{"formula": "Si (silicon)", "case": "complex of a Se substitutional and an Au substitutional, charge +2, spin 1/2, about Cs symmetry, nucleus: Se with 3 Si at 2.43 Å and 1 Au at 2.71 Å, part of the defect, 4.18 Å from the atom with the most spin", "xc": "DD-PBE0 on HSE06 geometries", "remark": "the isotropic part lacks core polarization", "⁷⁷Se isotropic hyperfine constant a_iso [MHz]": -11.8, "⁷⁷Se anisotropic HFCC A_dip (A∥ = A_iso + 2A_dip) [MHz]": 3.18}
{"formula": "GaAs (gallium(III) arsenide)", "case": "complex of a vacant Ga site and substitutional Se on the As site, charge -1, spin 1/2, about Cs symmetry, nucleus: Se with 3 Ga at 2.48 Å, part of the defect, 3.8 Å from the atom with the most spin", "xc": "PBEsol on HSE06 geometries", "remark": "probably depends on the cell's size; the isotropic part lacks core polarization; in a test radical the isotropic part was over 25% off the all-electron value", "⁷⁷Se isotropic hyperfine constant a_iso [MHz]": -2.96, "⁷⁷Se anisotropic HFCC A_dip (A∥ = A_iso + 2A_dip) [MHz]": 3.35}
{"formula": "AlN (aluminum nitride)", "case": "substitutional Se on the N site, charge 0, spin 1/2, about Cs symmetry, nucleus: Se with 4 Al at 2.28 to 2.36 Å, part of the defect, 2.36 Å from the atom with the most spin", "xc": "PBEsol on HSE06 geometries", "remark": "the isotropic part lacks core polarization; in a test radical the isotropic part was over 25% off the all-electron value", "⁷⁷Se isotropic hyperfine constant a_iso [MHz]": -3.26, "⁷⁷Se anisotropic HFCC A_dip (A∥ = A_iso + 2A_dip) [MHz]": 0.40}
{"formula": "beta-gallium(III) oxide", "sg": "C2/m", "case": "substitutional Se on the O site, charge +1, spin 1/2, on the O site with 3 Ga at a mean 1.91 Å, about C1 symmetry, nucleus: Se with 3 Ga at 2.32 to 2.51 Å and 1 O at 2.56 Å, part of the defect and with the most spin", "xc": "PBEsol on HSE06 geometries", "remark": "this charge is never the stable one; the isotropic part lacks core polarization; in a test radical the isotropic part was over 25% off the all-electron value", "⁷⁷Se isotropic hyperfine constant a_iso [MHz]": 256, "⁷⁷Se anisotropic HFCC A_dip (A∥ = A_iso + 2A_dip) [MHz]": 270}